Simulation summary

Q: What does one-shot HSE06 on r2SCAN+rVV10 orbitals and geometries give for a free-standing (001) slab of antipolar orthorhombic (Pbca) HfO₂ with 6 cation layers (indexed on a 10.0 × 5.2 × 5.0 Å cell, bare, doped with 2 Y for Hf and 1 O vacancy per 52 Å² cell, dopants in the second cation layer) (remark: not checked against measurements; includes a lasting rearrangement of the host; includes a move of the O vacancy to the surface)?
A: The ΔE_sol (host + bixbyite Y₂O₃ → doped host + monoclinic HfO₂) is -0.061 eV per Y.

Task: estimate the r2SCAN ΔSCF on r2SCAN+rVV10 geometries result for a Cl atom (bonded to Si of the surface) of the adsorbed product of the step SiCl3* → SiCl2* + Cl* (earlier: Si2Cl6 dissociates at its bond to SiCl3; SiCl3 = trichlorosilyl) on β-Si₃N₄ (0001) surface without adsorbates (coverage 0.67 per nm²) (remark: its lab check passed, but had no case like this; the surface is metastable, as it has a lower form; the product may have lower forms).
Answer: Cl 2p3/2 core ionization energy (relative to the vacuum level of the surface with no adsorbate, calibrated using one experimental peak) 204.36 eV

Task: estimate the r2SCAN-D4//ωB97X-D3(BJ) result for the gas-phase oxidative addition RhCl3 + CH3CH2I → Rh(C2H5)Cl3I (remark: the same calculation in ωB97M-V missed its lab check on activation energies; a ground state's spin is unsure; backside and radical paths weren't searched).
Answer: activation enthalpy at 298 K relative to the separated reactants on the singlet surface -24.4 kJ/mol

Q: What does r2SCAN molecular dynamics give for the recoil ejection of HfF from the surface of reconstructed bare monoclinic HfO₂(001) with O then replaced by 2 F at 5.7 per nm² (kick along the outward normal to the group HfF as a whole, which has 3 Hf-O and 3 Hf-F bonds to the surface and whose Hf lies 1.69 Å below the highest atom, 1.06 nm² cell at 0 K) (remark: not checked against measurements; may be off, as the trajectory didn't conserve energy well; the threshold for a recoil of one of its atoms alone could be quite different)?
A: The recoil ejection threshold for Hf leaving as HfF₄ is 12.2 eV.